Computed values

Q: What does rev-vdW-DF2//r2SCAN+rVV10 give for the reaction HfCl4 → HfCl4* (between the inhibitors) at a full inhibitor layer of pivalic acid (bound by tBuCOOH → C5H9O2* + ½ H2; 3.8 per nm²), less one molecule per cell, on bare Ru(0001) slab (1.57 nm² supercell) (remark: not checked against measurements; the inhibitors move aside, over an unknown barrier; the top may be a constrained point on the way into the layer)?
A: The ΔE‡ relative to the separated reactants is 0.27 eV and the activation energy Ea referenced to the adsorbed state is 0.72 eV.